Within r²SCAN, cubic magnesium hexafluorozirconate is found to have a Debye mean of the sound speeds of 3.81 km/s, a highest sound speed in any direction of 8.21 km/s, a lowest sound speed in any direction of 2.64 km/s, an acoustic impedance of a polycrystal of 20.1 MRayl and a least lattice thermal conductivity at 300 K by Cahill's model of 1.04 W/(m K). Within r2SCAN+rVV10, TiClF3 (C2/m) is found to have a volume of 16.5 Å³ per atom.